First-principles data

Q: What does binary-encounter-Bethe (BEB) theory on G0W0 levels//ωB97X-D3(BJ) give for gaseous W(NtBu)2 (name: bis(tert-butylimido)tungsten) (remark: not checked against measurements; spin-contaminated)?
A: The total cross section for ionization by electron impact at 50 eV is 33.1 Å², the total cross section for ionization by electron impact at 70 eV is 34.6 Å², the total cross section for ionization by electron impact at 100 eV is 33.3 Å², the total cross section for ionization by electron impact at 200 eV is 26.1 Å², the total cross section for ionization by electron impact at 500 eV is 15.2 Å² and the total cross section for ionization by electron impact at 1000 eV is 9.16 Å².

Task: estimate the binary-encounter-Bethe (BEB) theory on G0W0 levels//ωB97X-D3(BJ) result for gaseous Y(MeCp) (name: (methylcyclopentadienyl)yttrium) (remark: not checked against measurements; a ground state's spin is unsure).
Answer: total cross section for ionization by electron impact at 50 eV 21.4 Å², total cross section for ionization by electron impact at 70 eV 21.5 Å², total cross section for ionization by electron impact at 100 eV 20.2 Å², total cross section for ionization by electron impact at 200 eV 15.4 Å², total cross section for ionization by electron impact at 500 eV 8.78 Å² and total cross section for ionization by electron impact at 1000 eV 5.27 Å²

Task: estimate the binary-encounter-Bethe (BEB) theory on G0W0 levels//ωB97X-D3(BJ) result for gaseous Fe(acac)2 (name: bis(acetylacetonato)iron) (remark: not checked against measurements).
Answer: total cross section for ionization by electron impact at 50 eV 32.4 Å², total cross section for ionization by electron impact at 70 eV 35.1 Å², total cross section for ionization by electron impact at 100 eV 35.1 Å², total cross section for ionization by electron impact at 200 eV 29.1 Å², total cross section for ionization by electron impact at 500 eV 17.8 Å² and total cross section for ionization by electron impact at 1000 eV 11.0 Å²

Q: What does binary-encounter-Bethe (BEB) theory on G0W0 levels//ωB97X-D3(BJ) give for gaseous YEt2(NH2) (name: amidodiethylyttrium) (remark: not checked against measurements)?
A: The total cross section for ionization by electron impact at 50 eV is 20.6 Å², the total cross section for ionization by electron impact at 70 eV is 21.3 Å², the total cross section for ionization by electron impact at 100 eV is 20.4 Å², the total cross section for ionization by electron impact at 200 eV is 15.9 Å², the total cross section for ionization by electron impact at 500 eV is 9.16 Å² and the total cross section for ionization by electron impact at 1000 eV is 5.51 Å².

Task: estimate the binary-encounter-Bethe (BEB) theory on G0W0 levels//ωB97X-D3(BJ) result for gaseous In(vinyl)2 (name: divinylindium) (remark: not checked against measurements).
Answer: total cross section for ionization by electron impact at 50 eV 14.9 Å², total cross section for ionization by electron impact at 70 eV 15.6 Å², total cross section for ionization by electron impact at 100 eV 15.0 Å², total cross section for ionization by electron impact at 200 eV 11.9 Å², total cross section for ionization by electron impact at 500 eV 7.07 Å² and total cross section for ionization by electron impact at 1000 eV 4.32 Å²

Q: What does binary-encounter-Bethe (BEB) theory on G0W0 levels//ωB97X-D3(BJ) give for gaseous Ti(OEt)3 (name: triethoxotitanium) (remark: not checked against measurements)?
A: The total cross section for ionization by electron impact at 50 eV is 25.5 Å², the total cross section for ionization by electron impact at 70 eV is 27.3 Å², the total cross section for ionization by electron impact at 100 eV is 27.0 Å², the total cross section for ionization by electron impact at 200 eV is 22.0 Å², the total cross section for ionization by electron impact at 500 eV is 13.1 Å² and the total cross section for ionization by electron impact at 1000 eV is 8.03 Å².

Q: What does binary-encounter-Bethe (BEB) theory on G0W0 levels//ωB97X-D3(BJ) give for gaseous Ge(NMe2) (name: (dimethylamido)germanium) (remark: not checked against measurements)?
A: The total cross section for ionization by electron impact at 50 eV is 12.5 Å², the total cross section for ionization by electron impact at 70 eV is 12.7 Å², the total cross section for ionization by electron impact at 100 eV is 12.0 Å², the total cross section for ionization by electron impact at 200 eV is 9.19 Å², the total cross section for ionization by electron impact at 500 eV is 5.24 Å² and the total cross section for ionization by electron impact at 1000 eV is 3.14 Å².